NiFeMn (11-20) surface [P3m1, trigonal], d_slab = 4.9 Å by MACE-MPA-0 (machine-learned potential) -> surface formation energy 2.4 J m⁻²
Ge2SSe [P21/m], sheet, 3 layers by rev-vdW-DF2 -> mean nearest-neighbour distance 2.482 Å, vertical height h between the lowest and highest atoms 13.34 Å, mean interlayer spacing ⟨d⟩ 5.367 Å
Ni2CoSi6 (100) surface [I4/mmm, tetragonal], d_slab = 7.6 Å by DFT (PBE) -> surface formation energy 1.4 J m⁻²
FeSi-type SnRh (001) surface, d_slab = 7.6 Å by PW91 -> density of electronic states g(E) within roughly 0.2 eV on either side of the Fermi level 0.600 states/eV per atom
fluorite-type Ga2Pt (110) surface [Fm-3m, cubic], d_slab = 10.5 Å by PET-MAD-S 1.6 (machine-learned potential) -> surface formation energy 1.1 J m⁻²
In3P2Sb [P3m1, trigonal], O incorporated on the P sublattice (OP) (site 1 of 2), substituted fraction x = 1/8 by DFT (LDA) -> unit cell dimension a 4.214 Å, cell parameter along the c axis 10.43 Å, doped-site bond distance d_avg, averaged over the 4 nearest neighbours 2.282 Å, ΔV/V (per-atom volumes) -3.202 %
HfZr3O8 [I-42m], neutral O vacancy (next to 2 Zr), 24-atom cell by DFT (PBE) -> maximum host-atom displacement Δr_max 0.113 Å
Sr2SeS (110) surface [P4/mmm, tetragonal], d_slab = 9.3 Å by PBE+D3(BJ) -> computed smallest direct gap 2.455 eV
Al6Cu2NiCo [P3m1, trigonal], neutral vacancy on the Al sublattice (VAl) (next to 6 Al, 3 Co and 3 Cu), vs. pure elements, 30 atoms/cell by DFT (r2SCAN) -> defect formation energy 2.9 eV
stannic sulfide [I-42d, tetragonal] by DFT (PBE) -> computed band gap Eg 1.8 eV; vs lab value: SnS2 (2H): band gap = 2.18 eV
Ta4NbC5 [R-3m], Hf substituting for Ta (site 2 of 2), 25% Hf by DFT (LDA) -> unit cell dimension a 3.144 Å, cell parameter along the c axis 38.50 Å, doped-site bond distance d_avg, averaged over the 6 nearest neighbours 2.264 Å, ΔV/V (per-atom volumes) 2.047 %
CdBe5O6 [Cm, monoclinic], neutral vacancy on the O sublattice (VO) (site 5 of 6), simulation box of 36 atoms by HSE06+D3(BJ)-ATM -> computed largest gap near EF 3.897 eV, computed gap between the highest occupied and lowest unoccupied levels 3.897 eV
BiSb3Te6 [Cm, monoclinic], neutral Te-on-Sb antisite defect (TeSb) (site 2 of 3), vs. pure elements, 30 atoms/cell by PBEsol+D3(BJ) (remark: doubtful: it includes the strain energy of another functional's geometry) -> defect formation energy 0.7 eV
W2NbTaS8 [Cmm2, orthorhombic] by DFT (PBEsol) -> ΔEf -0.7 eV atom⁻¹
Al2Ga3InP6 [P-4m2, tetragonal] by DFT (PBEsol) -> unit cell dimension a 3.903 Å, cell parameter along the c axis 16.58 Å
Cu2TiHfGe2 (100) surface [I4mm, tetragonal], d_slab = 7.4 Å by DFT (PBE) (remark: doubtful: it includes the strain energy of another functional's geometry) -> surface formation energy 1.9 J m⁻²